DFT results

Nb3Rh (Pm-3n) / TM / density of states within about 0.4 eV of the Fermi level: 0.902 states/eV per atom
Ag3Au(110) (#63), 9.9 Å slab / PBEsol / density of states within about 0.2 eV of the Fermi level: 0.248 states/eV per atom